Computed values

formula; space group; system; functional; E_strain [meV per atom]; mean in-plane normal stress in the tension-positive convention [GPa]
SrCu2O2; I4_1/amd, No. 141; +1% equibiaxial strain in (001); LDA; 0.962; 1.086
B2 TiZn; Pm-3m; -0.8% biaxial strain in the (001) plane; PBE; 0.917; -0.857